Compound	Symmetry	Theory	Result
MnPd₄Ag	C2/m, monoclinic	r2SCAN meta-GGA	average Bader volume of Mn 11.2 Å^3; average Bader volume of Pd 16.2 Å^3; average Bader volume of Ag 15.6 Å^3
Au₂AgIn	Fm3̄m, cubic	r2SCAN meta-GGA	Re ε_r at 633 nm wavelength -12; imaginary dielectric function ε_2(633 nm) 15
Y2FeCuC	P4/mmm	r2SCAN meta-GGA	absorptive part of the interband relative permittivity at 0.5 eV 52; absorptive part of the interband relative permittivity at 0.75 eV 30; absorptive part of the interband relative permittivity at 1 eV 24; absorptive part of the interband relative permittivity at 1.25 eV 13; absorptive part of the interband relative permittivity at 1.5 eV 11; absorptive part of the interband relative permittivity at 2 eV 16
CaRuSn₂	Cmcm, orthorhombic	r2SCAN meta-GGA	DOS at the Fermi level (SOC included) 0.52 per eV per atom